Calculated properties

Formula & Symmetry & Case & Method & Result & experiment \\
\hline
Rh$_{4}$ScSi$_{2}$ & Pnma & - & DFT (r2SCAN) & theoretical density 8.66 g/cm3; energy above the lowest-energy combination of other phases -55 meV per atom; cohesive energy 6.05 eV per atom; total DOS at the Fermi energy 0.39 per eV per atom & - \\
Al$_{4}$Ti$_{8}$CN$_{3}$ & P$\bar{3}$m1 & - & DFT (r2SCAN) & theoretical density 4.27 g/cm3; energy above the lowest-energy combination of other phases 3 meV per atom; cohesive energy 5.77 eV per atom; total DOS at the Fermi energy 0.45 per eV per atom & - \\
ordered Ba$_{0.5}$Ca$_{0.5}$TiO$_3$ & No. 38 & - & DFT (r2SCAN) & theoretical density 4.82 g/cm3; energy above the lowest-energy combination of other phases 31 meV per atom; cohesive energy 6.45 eV per atom & - \\
Re$_{3}$VZr$_{2}$ & P6$_{3}$/mmc & - & DFT (r2SCAN) & theoretical density 12.80 g/cm3; energy above the lowest-energy combination of other phases -21 meV per atom; cohesive energy 6.79 eV per atom; total DOS at the Fermi energy 0.72 per eV per atom & - \\
SbAsSe$_{3}$ & Pnma & - & r2SCAN+rVV10 & theoretical density 5.58 g/cm3; energy above the lowest-energy combination of other phases 14 meV per atom; cohesive energy 2.99 eV per atom & - \\
Sc$_{16}$BiGe$_{15}$O$_{56}$ & R$\bar{3}$m & - & DFT (r2SCAN) & theoretical density 5.36 g/cm3; energy above the lowest-energy combination of other phases 38 meV per atom; cohesive energy 5.94 eV per atom & - \\
Sm$_{2}$O$_{2}$Se & P$\bar{3}$m1 & - & r2SCAN+rVV10 & theoretical density 7.42 g/cm3; energy above the lowest-energy combination of other phases -121 meV per atom & - \\
alpha-GeSe & - & - & vdW-DF-cx & theoretical density 5.61 g/cm3; energy above the lowest-energy combination of other phases 7 meV per atom & density 5.56 g/cm³ (orthorhombic) \\
Ba3AlAs3 & Cmce & - & DFT (r2SCAN) & theoretical density 4.78 g/cm3; energy above the lowest-energy combination of other phases -46 meV per atom; cohesive energy 3.90 eV per atom & density 4.87 g/cm³ (orthorhombic, 200 K, from X-ray cell) \\
CoTaSi & Pnma & - & r2SCAN+rVV10 & theoretical density 11.45 g/cm3; energy above the lowest-energy combination of other phases -118 meV per atom; cohesive energy 6.74 eV per atom; total DOS at the Fermi energy 0.22 per eV per atom & - \\
Al2Te3 & Cc & - & r2SCAN+rVV10 & theoretical density 4.57 g/cm3; energy above the lowest-energy combination of other phases -19 meV per atom; cohesive energy 3.53 eV per atom & Al2Te3 (disordered-vacancy wurtzite type, P63mc): density 4.54 g/cm³; Al2Te3 (phase not stated): cohesive energy 3.36 eV per atom (heats of formation) \\
RhTa & Pmma & - & DFT (r2SCAN) & theoretical density 15.07 g/cm3; energy above the lowest-energy combination of other phases 30 meV per atom; cohesive energy 7.19 eV per atom; total DOS at the Fermi energy 0.75 per eV per atom & - \\
Ni5Sn & C2/m & - & DFT (r2SCAN) & theoretical density 9.58 g/cm3; energy above the lowest-energy combination of other phases 56 meV per atom; cohesive energy 4.45 eV per atom; total DOS at the Fermi energy 1.05 per eV per atom & - \\
Sn$_{23}$Rh$_{36}$Os & R3 & NSP calculation & DFT (r2SCAN) & theoretical density 10.33 g/cm3; cohesive energy 4.94 eV per atom; total DOS at the Fermi energy 0.56 per eV per atom & - \\
LuTi7N8 & Fm-3m & - & DFT (r2SCAN) & theoretical density 6.52 g/cm3; energy above the lowest-energy combination of other phases 54 meV per atom; cohesive energy 6.62 eV per atom; total DOS at the Fermi energy 0.41 per eV per atom & - \\
SnCdCu$_{2}$Se$_{3}$S & Cm & - & DFT (r2SCAN) & theoretical density 5.51 g/cm3; energy above the lowest-energy combination of other phases 14 meV per atom; cohesive energy 3.30 eV per atom & - \\
AlCaLiF$_{6}$ (LiCAF) & - & - & DFT (r2SCAN) & theoretical density 3.00 g/cm3; energy above the lowest-energy combination of other phases -18 meV per atom; cohesive energy 5.26 eV per atom & density 2.99 g/cm³ (trigonal, 300 K) \\
Fe4Ni15As & C2/m & - & DFT (r2SCAN) & theoretical density 8.94 g/cm3; energy above the lowest-energy combination of other phases 20 meV per atom; cohesive energy 4.69 eV per atom; total DOS at the Fermi energy 0.63 per eV per atom & - \\
hcp Gd & - & - & DFT (r2SCAN) & theoretical density 7.71 g/cm3; energy above the lowest-energy combination of other phases 0 meV per atom; cohesive energy 4.02 eV per atom; total DOS at the Fermi energy 0.55 per eV per atom & density 7.95 g/cm³ (hcp, 293 K), cohesive energy 397.5 kJ/mol (atomisation enthalpy) \\
Sc2BiTe & R-3m & - & DFT (r2SCAN) & theoretical density 6.72 g/cm3; energy above the lowest-energy combination of other phases 45 meV per atom; cohesive energy 4.22 eV per atom; total DOS at the Fermi energy 0.56 per eV per atom & - \\
Pr$_{2}$KTe$_{3}$ & P$\bar{3}$m1 & - & r2SCAN+rVV10 & theoretical density 5.49 g/cm3; energy above the lowest-energy combination of other phases 0 meV per atom; total DOS at the Fermi energy 0.29 per eV per atom & - \\
Bi$_{4}$GeS$_{7}$ & C2/m & - & vdW-DF-cx & theoretical density 6.46 g/cm3; energy above the lowest-energy combination of other phases 29 meV per atom & - \\
Pt$_{4}$NaGe$_{4}$ & I422 & - & DFT (r2SCAN) & theoretical density 10.40 g/cm3; energy above the lowest-energy combination of other phases 20 meV per atom; cohesive energy 4.84 eV per atom; total DOS at the Fermi energy 0.15 per eV per atom & - \\
Bi$_{4}$B$_{6}$O$_{15}$ & C2/c & - & r2SCAN+rVV10 & theoretical density 7.43 g/cm3; energy above the lowest-energy combination of other phases -6 meV per atom; cohesive energy 5.81 eV per atom & - \\